DFT results

Crystal, Space group, System, Method, Remark, Computed band gap [eV]
cesium scandium sulfide (CsScS2), "P6_3/mmc, no. 194", -, DD-r²SCANH, -, 3.24
ZrTi2S2Se4, "P3m1, no. 156", at the lattice parameters of ZrSn2S2Se4, HSE12s, -, 0.96
ZrNb2Se4Te2, "P3m1, no. 156", -, optB88-vdW, -, 0.00
Sr2SeTe, "P4/mmm, no. 123", -, HSE06 hybrid DFT, -, 2.70
copper sulfide (Cu3S), "Cmcm, no. 63", -, r2SCAN meta-GGA, doubtful: it relaxed to a cell whose proportions differ from the given one's by over 8%, 0.00
barium lanthanum copper oxide (BaLaCuO4), "I4mm, no. 107", (001) plane strained biaxially by +2%, HSE06 hybrid DFT, doubtful: it relaxed to a cell whose proportions differ from the given one's by over 8%, 0.00
intermetallic TaIrCu, "Cmcm, no. 63", -, DFT (PBEsol), -, 0.00
Bi4S5Te, "C2/m, no. 12", -, HSE06 hybrid DFT, -, 0.99